Computed values

We ran r2SCAN+rVV10 on TiMg (R-3m) and found that its mean Fermi speed is 2.742 10⁵ m/s.
We ran DFT-PBEsol on L11 NiCu (R-3m) (biaxially strained by +1% in the (0001) plane) and found that its mean Fermi speed is 3.427 10⁵ m/s, its highest spin magnetic moment among all atomic sites is 0.100 μ_B, its strain energy is 2.506 meV per atom and its average in-plane normal stress (+ tensile, − compressive) is 3.809 GPa.
We ran DFT-PBEsol on layered LiNiO2 (R-3m) (+1.5% biaxial (0001) strain at constant perpendicular cell length) and found that its mean Fermi speed is 1.555 10⁵ m/s, its spin polarization around the Fermi energy is 99.87 % and its highest spin magnetic moment among all atomic sites is 0.747 μ_B.
When HgGeNP (P-6m2) (on the lattice of HgSiNP) is calculated with DFT (LDA) (remark: doubtful), the mean Fermi speed is 2.898 10⁵ m/s.
When Li2CdGe (Fm-3m) is calculated with DFT-r2SCAN (remark: doubtful), the mean Fermi speed is 8.569 10⁵ m/s.
When MnSnNSb (P3m1) is calculated with DFT-r2SCAN, the mean Fermi speed is 4.405 10⁵ m/s and the highest spin magnetic moment among all atomic sites is 3.464 μ_B.
When hexagonal close-packed Y (biaxially strained by -1.2% in the (0001) plane) is calculated with DFT-PBE (remark: doubtful), the mean Fermi speed is 2.468 10⁵ m/s.
When CoSe (P63/mmc) (+1.5% [0001] uniaxial strain) is calculated with DFT-r2SCAN (remark: doubtful), the mean Fermi speed is 2.989 10⁵ m/s.